Sn substituting for Al in Cu2ZnAlSe4 in I-42m (1 in 4) was studied in r2SCAN+rVV10+SOC, where its substitutional energy equals 1.19 eV.

Within SevenNet-l3i5 (machine-learned potential), the Hf_V defect in L10 VRh (substitution level 1/16) is found to have a substitutional energy of -1.03 eV.

Within PET-MAD-S 1.6 (machine-learned potential), the Mg_Zn defect (next to 8 Ca) in Ca₆AuZn₅ in C2/m (substitution level 1/15) is found to have a substitutional energy of 0.52 eV.

The In_Rh defect (site 1 of 2) in NbRh in Pmma (substitution level 1/12) was studied in rVV10 (remark: doubtful: it includes the strain energy of another functional's geometry), where its substitutional energy equals 1.35 eV.

The Bi_Sn defect (site 1 of 3) in Sn₃Ge₅ in Pmm2 (substitution level 1/12) was studied in optB86b-vdW (remark: doubtful: it includes the strain energy of another functional's geometry), where its substitutional energy equals 0.76 eV.

Within PBEsol, the Ge_Si defect (5-fold site) in SrPdSi₃ in I4mm (substitution level 1/27) is found to have a substitutional energy of 0.05 eV.

S substituting for Br in H6AlO4Br in C2/c (1 in 4) was studied in HSE06, where its substitutional energy equals 2.84 eV.

In substituting for Bi (6-fold site) in laitakarite (Bi4Se3) in R-3m (1 in 16) was studied in optB86b-vdW (remark: doubtful: it includes the strain energy of another functional's geometry), where its substitutional energy equals -0.03 eV.

The In_Sn defect in SrCaPd₄Sn₂ in P6̄m2 (substitution level 1/8) was studied in PBEsol, where its substitutional energy equals 0.34 eV.

The Na_Cu defect in stannite Cu₂ZnGeSe₄ in I4̄2m (substitution level 1/8) was studied in PET-MAD-S 1.6 (machine-learned potential), where its substitutional energy equals -1.12 eV.

The Ge_Si defect in pyrite-type SiN₂ (substitution level 1/8) was studied in PBEsol, where its substitutional energy equals 2.60 eV.

A vanadium dopant on a niobium site in NbMo₇ in P4/mmm (substitution level 1/4) was studied in r2SCAN, where its substitutional energy equals -0.02 eV.